GGA-PBEsol predicts that Cs2SnH6 (Fm-3m, cubic) has a hole eff. mass (directional harmonic avg.) of 1.195 m₀, a shear modulus (VRH average) of 7.37 GPa, a Young's modulus (Voigt–Reuss–Hill average) of 18.94 GPa, a single-crystal elastic constant C11 of 23.50 GPa and a single-crystal elastic constant C12 of 10.34 GPa.
r2SCAN+D3(BJ) gives KLiPdCl6 (P312) a hole eff. mass (directional harmonic avg.) of 3.999 m₀.
GGA-PBEsol gives Ba3Be3As2PH3 (R3) a hole eff. mass (directional harmonic avg.) of 4.714 m₀, a shear modulus (VRH average) of 46.04 GPa, a Young's modulus (Voigt–Reuss–Hill average) of 110.1 GPa, an ω_max(Γ) of the simulation cell of 1477 cm^-1, an energy of mixing ΔE_mix (reference states: BaBePH and BaBeAsH, both in space group P3m1) of -0.087 meV/atom and an isotropic Poisson ratio (VRH) of 0.196.
r²SCAN gives Rb2Cs2Zn4AsP3 (Cm) a hole eff. mass (directional harmonic avg.) of 0.206 m₀, an ω_max(Γ) of the simulation cell of 332.2 cm^-1 and an energy of mixing ΔE_mix (reference states: RbCsZn2P2 and RbCsZn2As2, both in space group P-3m1) of 2.734 meV/atom.